DFT results

compound & case & theory & remark & E_des(etch product) [eV] \\
\hline
amorphous-phase HfOF2 & reaction HfBr2* + 2 F* → Hf vacancy + HfF2Br2(g) at a top Hf atom (originally bonded to 6 F), 1.39 nm² cell & RPBE//r2SCAN+rVV10 & not checked against measurements; one site of one small amorphous model & 0.18 \\